Computed values

We ran DFT-LDA on ThCr2Si2-type LaPd2As2 (biaxial ε_∥ = -1%, (001) plane) and found that its density of states N(E) averaged over approximately E_F ± 0.2 eV is 0.314 states/eV per atom, its E_strain is 1.490 meV per atom and its average in-plane stress (tensile positive) is -1.326 GPa.

We ran DFT (PBE) on V6GaGe (No. 200) and found that its density of states N(E) averaged over approximately E_F ± 0.2 eV is 1.550 states/eV per atom, its DOS spin polarization near E_F is -14.24 % and its maximum local spin moment is 0.224 μ_B.

When Ge9C (No. 8) (biaxial ε_∥ = +1.5%, (010) plane) is calculated with GFN1-xTB (tight binding), the density of states N(E) averaged over approximately E_F ± 0.2 eV is 0.041 states/eV per atom, the E_strain is 4.252 meV per atom and the average in-plane stress (tensile positive) is 2.089 GPa.

When ZrRuSi (P-62m) (+1% biaxial strain in the (11-20) plane) is calculated with DFT (PBEsol), the density of states N(E) averaged over approximately E_F ± 0.2 eV is 0.452 states/eV per atom, the E_strain is 3.155 meV per atom and the average in-plane stress (tensile positive) is 3.546 GPa.

When fluorite-type CoSi2 ((001) biaxial strain, ε_∥ = +1.5%, ε_⊥ = 0) is calculated with DFT (PBEsol), the density of states N(E) averaged over approximately E_F ± 0.2 eV is 0.352 states/eV per atom, the avg. Fermi velocity v_F is 7.314 10⁵ m/s and the E_strain is 7.391 meV per atom.

We ran r²SCAN+rVV10 on a sheet of VGe2As (ε_biax = -0.5% in plane) and found that its density of states N(E) averaged over approximately E_F ± 0.2 eV is 0.371 states/eV per atom.

When MnSnO3 (R3c) (-1% biaxial strain in the (0001) plane) is calculated with DFT (PBEsol) (remark: doubtful), the density of states N(E) averaged over approximately E_F ± 0.2 eV is 0.095 states/eV per atom.

We ran AM05 on ordered Ga0.75In0.25N (No. 139) (fixed Sc3InN4 cell) (remark: doubtful) and found that its density of states N(E) averaged over approximately E_F ± 0.2 eV is 0.077 states/eV per atom.

We ran DFT (PBEsol) on TaNb2N3 (No. 38) (+4.5% uniaxial deformation along [010]) and found that its density of states N(E) averaged over approximately E_F ± 0.2 eV is 0.077 states/eV per atom, its E_strain is 32.16 meV per atom and its uniaxial stress σ (positive in tension) is 21.42 GPa.

We ran DFT (PBEsol) on HfVSe4 (P2/m) (+1.5% biaxial strain in the (100) plane, other dimensions held) (remark: doubtful: the average over energy may be far from the value at the Fermi level itself, and can even change the other way) and found that its density of states N(E) averaged over approximately E_F ± 0.2 eV is 0.488 states/eV per atom and its DOS spin polarization near E_F is 75.50 %.

When PtNiSi2 (Pmc21) (+1% biaxial strain in the (010) plane) is calculated with DFT (PBEsol), the density of states N(E) averaged over approximately E_F ± 0.2 eV is 0.232 states/eV per atom.

We ran r2SCAN meta-GGA on TaGe2Sb (No. 160) and found that its density of states N(E) averaged over approximately E_F ± 0.2 eV is 0.535 states/eV per atom and its avg. Fermi velocity v_F is 3.642 10⁵ m/s.

When TiBiO3 (Pm-3m) is calculated with r2SCAN meta-GGA, the density of states N(E) averaged over approximately E_F ± 0.2 eV is 0.502 states/eV per atom.

We ran DFT (PBEsol) on LaOs3Si2 (No. 191) (+1% uniaxial deformation along [11-20]) (remark: doubtful) and found that its density of states N(E) averaged over approximately E_F ± 0.2 eV is 0.892 states/eV per atom and its E_strain is 0.965 meV per atom.

When B2 IrAl is calculated with DFT-LDA (remark: doubtful), the density of states N(E) averaged over approximately E_F ± 0.2 eV is 0.280 states/eV per atom.

We ran optB88-vdW on ZrReS2Te2 (No. 187) and found that its density of states N(E) averaged over approximately E_F ± 0.2 eV is 0.926 states/eV per atom.

We ran TPSS on NbBiCl (P3m1) and found that its density of states N(E) averaged over approximately E_F ± 0.2 eV is 0.557 states/eV per atom and its avg. Fermi velocity v_F is 4.331 10⁵ m/s.

When ordered Hf0.75Zr0.25N (No. 65) (biaxial ε_∥ = +1.5%, (001) plane) is calculated with DFT (PBE), the density of states N(E) averaged over approximately E_F ± 0.2 eV is 0.300 states/eV per atom.

When Pt2Si (No. 194) (20 GPa) is calculated with WC, the density of states N(E) averaged over approximately E_F ± 0.2 eV is 0.437 states/eV per atom.

We ran DFT (PBEsol) on Si2CGe (No. 156) (-2.4% uniaxial deformation along [0001]) and found that its density of states N(E) averaged over approximately E_F ± 0.2 eV is 0.241 states/eV per atom, its avg. Fermi velocity v_F is 5.163 10⁵ m/s, its E_strain is 5.648 meV per atom and its uniaxial stress σ (positive in tension) is -5.545 GPa.

When Pb2HgSn2Te5 (No. 99) (1 GPa) is calculated with DFT (PBEsol) (remark: doubtful), the density of states N(E) averaged over approximately E_F ± 0.2 eV is 0.311 states/eV per atom.

When AuO2 (No. 69) (biaxial ε_∥ = +1.5%, (001) plane) is calculated with r²SCAN+rVV10, the density of states N(E) averaged over approximately E_F ± 0.2 eV is 0.777 states/eV per atom, the avg. Fermi velocity v_F is 2.514 10⁵ m/s, the E_strain is 4.068 meV per atom and the average in-plane stress (tensile positive) is 2.882 GPa.

We ran AM05 on PdHgPb4 (No. 97) (-2% uniaxial deformation along [001]) and found that its density of states N(E) averaged over approximately E_F ± 0.2 eV is 0.401 states/eV per atom, its E_strain is 1.815 meV per atom and its uniaxial stress σ (positive in tension) is -1.173 GPa.

We ran DFT (PBEsol) on rock-salt NbC (Fm-3m) (-3% biaxial strain in the (111) plane) and found that its density of states N(E) averaged over approximately E_F ± 0.2 eV is 0.351 states/eV per atom, its avg. Fermi velocity v_F is 8.274 10⁵ m/s, its E_strain is 39.16 meV per atom and its average in-plane stress (tensile positive) is -19.84 GPa.